Calculated properties

- ZrS$_{2}$, two-dimensional (2D) nanosheet, 180°-twisted bilayer, S-on-S stacking: PBE+D3(BJ) E$_{vac}$ − E$_{VBM}$ 6.39 eV
- SnS$_{2}$, two-dimensional (2D) nanosheet, 2L, θ = 0°, S aligned over a deeper S atom: PBE+D3(BJ) E$_{vac}$ − E$_{VBM}$ 6.74 eV
- BiSbS$_{3}$, two-dimensional (2D) nanosheet: HSEsol (remark: doubtful) E$_{vac}$ − E$_{VBM}$ 6.60 eV
- Zn2PBr, sheet, two layers, turned 180°, Br over Zn: HSE (remark: doubtful) E$_{vac}$ − E$_{VBM}$ 4.51 eV
- ZrSSe, two-dimensional (2D) nanosheet, bilayer, 180° twist, Se on top of Zr: r²SCAN (remark: doubtful) E$_{vac}$ − E$_{VBM}$ 6.00 eV
- MgI$_{2}$, two-dimensional (2D) nanosheet, 180°-twisted bilayer, I-on-I stacking: PBE+D3(BJ) E$_{vac}$ − E$_{VBM}$ 6.32 eV
- Ga$_{2}$TeSe, two-dimensional (2D) nanosheet, two monolayers stacked with a 180° twist, tellurium over hollow sites: DFT-LDA (remark: doubtful) E$_{vac}$ − E$_{VBM}$ 5.47 eV
- WSTe, two-dimensional (2D) nanosheet, two monolayers stacked with a 180° twist, sulfur over hollow sites: HSE (remark: doubtful) E$_{vac}$ − E$_{VBM}$ 3.41 eV
- In2SeS, sheet: DFT-LDA (remark: doubtful) E$_{vac}$ − E$_{VBM}$ 6.47 eV
- MoSe2, sheet, two layers, parallel, Se over Se: PBE+D3(BJ) E$_{vac}$ − E$_{VBM}$ 5.27 eV
- WSeTe, two-dimensional (2D) nanosheet: HSE06@PBE (remark: doubtful) E$_{vac}$ − E$_{VBM}$ 5.44 eV
- InTe, two-dimensional (2D) nanosheet, bilayer, parallel stacking, Te over Te: PBE+D3 E$_{vac}$ − E$_{VBM}$ 5.19 eV
- ZrSeTe, two-dimensional (2D) nanosheet, 2L, θ = 0°, Te-over-hollow registry: r²SCAN (remark: doubtful: the smearing may have much effect on the result) E$_{vac}$ − E$_{VBM}$ 5.58 eV
- BiSbTe$_{3}$, two-dimensional (2D) nanosheet, 180°-twisted bilayer, Te-on-Te stacking: PBE+D3(BJ) (remark: doubtful) E$_{vac}$ − E$_{VBM}$ 4.93 eV
- InSe, two-dimensional (2D) nanosheet, 180°-twisted bilayer, Se-on-Se stacking: HSEsol E$_{vac}$ − E$_{VBM}$ 6.27 eV
- WSSe, sheet, two layers, parallel, S over Se: DFT-LDA (remark: doubtful) E$_{vac}$ − E$_{VBM}$ 4.69 eV